First-principles data

orthorhombic ZnBaOS (100) surface in Pca21, #29, 6.2-Å-thick slab by DFT (PBEsol) => computed band gap 2.14 eV; vs expt.: bulk ZnBaOS (orthorhombic): band gap 3.9 eV
hexagonal SnPd6Sb2 in P-62m, #189 by MS-PBEl => computed band gap 0.00 eV
FeRh2Ge in I4/mmm, (100) surface, 5.9 Å film by PBEsol+DMFT => computed band gap 0.00 eV
tetragonal RhCaSi (101) surface in P4/nmm, #129, 14.0-Å-thick slab by HISS => computed band gap 0.00 eV
oP10-CrB4 by HSE06 hybrid DFT => computed band gap 0.00 eV
orthorhombic CuBSe2 (010) surface in Pna21, #33, 11.0-Å-thick slab by N12-SX => computed band gap 2.50 eV
rhombohedral NbTa2P3 in R32, #155 by HSE06 hybrid DFT => computed band gap 0.00 eV
tetragonal NiMnP (100) surface in P4/nmm, #129, 8.4-Å-thick slab by PBEsol+DMFT => computed band gap 0.00 eV
FeSi-type GaPd (001) surface, 14.6-Å-thick slab by DFT (PBEsol) => computed band gap 0.00 eV
BaHfP2O8 in C2/m by DFT (PBEsol) => computed band gap 4.98 eV
orthorhombic In2AgYb in Cmcm, #63 by r2SCAN meta-GGA => computed band gap 0.00 eV
orthorhombic CrMg2SrN4 in Pmn21, #31 by HISS => computed band gap 3.31 eV
monoclinic ordered InSbTe0.5S2.5 in Cm, #8 by r2SCAN+D3(BJ)-ATM => computed band gap 0.88 eV
monoclinic Sc6CN2 (100) surface in C2/m, #12, 13.7-Å-thick slab by HSE06 hybrid DFT => computed band gap 0.00 eV
tetragonal ordered Hf0.2Zr0.4Ti0.4N in I4mm, #107 by HSE06 hybrid DFT => computed band gap 0.00 eV
La5Mg6Sr, (001)-oriented slab, around 8 Å thick, {110} surface in the parent cubic setting, substitutional Lu on the outermost La sites by MVS => computed band gap 0.00 eV